Computed values

| formula | space group | case | method | remark | overall energy of reaction per atom etched [eV] |
|---|---|---|---|---|---|
| fivefold-coordinated site on the α-AlF₃ (011̄2) surface | - | reaction Al* + 3 F* + Hhfac(g) → Al vacancy + AlF2(hfac)(g) + HF(g) at a top Al atom (originally bonded to 5 F), 1.92 nm² cell | rev-vdW-DF2//r2SCAN+rVV10 | r2SCAN+rVV10 missed its lab check on which materials etch | 3.95 |
| InF₃ in its bulk form | R-3c | etch reaction InF3(s) + HCOOH(g) → InF2(HCOO)(g) + HF(g) | r2SCAN+rVV10 | - | 3.02 |
| bulk LiF | Fm-3m | etch reaction LiF(s) + PMe3(g) → LiF(PMe3)(g) | ωB97M-V//r2SCAN+rVV10 | only r2SCAN+rVV10 has a lab check's verdict | 2.26 |
| (110) surface of ZnF₂ | - | reaction Zn* + 2 F* + Si(CH3)3(OCH3)(g) → Zn vacancy + ZnF(OCH3)(g) + SiF(CH3)3(g) at a top Zn atom (originally bonded to 5 F), 1.65 nm² cell | ωB97M-V//r2SCAN+rVV10 | r2SCAN+rVV10 missed its lab check on which materials etch | 3.73 |
| fluorinated hexagonal wurtzite (P6_3mc) ZnO(101̄0) with 11.9 F/nm² | - | reaction Zn* + 2 F* + 2 Hhfac(g) → Zn vacancy + Zn(hfac)2(g) + 2 HF(g) at a top Zn atom (originally bonded to 4 F and 1 O), 1.34 nm² cell | ωB97M-V//r2SCAN+rVV10 | r2SCAN+rVV10 missed its lab check on which materials etch; a structure isn't fully relaxed; the surface is metastable, as it has a lower form | 1.35 |
| bulk CuCl2 | C2/m | etch reaction CuCl2(s) + Hacac(g) → CuCl(acac)(g) + HCl(g) | rev-vdW-DF2//r2SCAN+rVV10 | only r2SCAN+rVV10 has a lab check's verdict | 1.31 |
| bare α-Al2O3(0001) | - | reaction Al* + 3 Hdmae(g) → Al vacancy holding 3 H + Al(dmae)3(g) (dmae = 2-dimethylaminoethoxide) at a top Al atom (originally bonded to 3 O), 1.37 nm² cell | HSE06-D3(BJ)//r2SCAN+rVV10 | r2SCAN+rVV10 missed its lab check on which materials etch | -1.85 |
| HfF₄ in its bulk form | C2/c | etch reaction HfF4(s) + Hhfac(g) → HfF3(hfac)(g) + HF(g) | rev-vdW-DF2//r2SCAN+rVV10 | only r2SCAN+rVV10 has a lab check's verdict | 1.96 |
| HfO₂(1̄11) (monoclinic, chlorinated surface, 9.2 Cl/nm²) | - | reaction Hf* + 4 Cl* + 3 HI(g) → Hf vacancy + HfClI3(g) + 3 HCl(g) at a top Hf atom (originally bonded to 4 O and 3 Cl), 1.31 nm² cell | ωB97M-V//r2SCAN+rVV10 | r2SCAN+rVV10 missed its lab check on which materials etch; includes the strain of a crowded layer; may include a rearrangement of the surface | 2.23 |
| (101̄4) surface of NiCl₂ | - | reaction Ni* + 2 Cl* + 2 PF3(g) → Ni vacancy + NiCl2(PF3)2(g) at a top Ni atom (originally bonded to 5 Cl), 1.44 nm² cell | r2SCAN+rVV10 | not checked against measurements | 1.45 |
| MnCl₂ in its bulk form | R-3m | etch reaction MnCl2(s) + 2 PMe3(g) → MnCl2(PMe3)2(g) | r2SCAN+rVV10 | - | 0.03 |
| HfF₄ in its bulk form | C2/c | etch reaction HfF4(s) + 4 HBr(g) → HfBr4(g) + 4 HF(g) | HSE06-D3(BJ)//r2SCAN+rVV10 | only r2SCAN+rVV10 has a lab check's verdict | 2.79 |